Computed values

[r2SCAN on r2SCAN+rVV10 geometries] pristine NiSi(010) in the Pnma setting with b as the smallest lattice parameter, surface Ni atom (bonded to H and 4 Si, and to Si of the adsorbate; 0.1 Å above the adsorbate-free surface's top heavy atom) beside intact adsorbed SiH2(NHtBu)2, surface coverage 0.44 nm⁻² (remark: the thin slab distorts; the surface is metastable, as it has a lower form): Bader charge of Ni (ground state) = -0.45 e, Bader charge of Ni (with the core hole, counting its charge) = -0.06 e